DFT results

According to r2SCAN+rVV10, RuIBr2 (Amm2) has a color coordinate L* of 61, a CIELAB a* of 3, a CIELAB b* of -1 and a metric chroma C*ab of 3.
According to r2SCAN meta-GGA, CaYNi4In2 (No. 25) has an interband ε2 at 0.5 eV of 77, an interband ε2 at 0.75 eV of 52, an interband ε2 at 1 eV of 32, an interband ε2 at 1.25 eV of 26, an interband ε2 at 1.5 eV of 20 and an interband ε2 at 2 eV of 18.